Formula & Symmetry & Method & Remark & E_form [eV per atom] \\
\hline
CaNiGe & P4/nmm & HSE & - & -0.5 \\
Ti3ZnB4 & Pmmm & GGA-PBEsol & - & -0.9 \\
InTa3B8 & P6/mmm & BLYP & - & -0.3 \\
Hf2TiTe6 & R-3 & r2SCAN+rVV10 & - & -0.9 \\
AgInTe2O8 & C2/m & SevenNet-0 (machine-learned potential) & - & -0.9 \\
Ag2HgSiS2Se2 & C2 & PET-OMat-S (machine-learned potential) & - & -0.3 \\
ZnNbF6 & P312 & LDA & - & -3.0 \\
Hf2CSb & P6_3/mmc & WC & doubtful: it includes the strain energy of another functional's geometry & -0.8 \\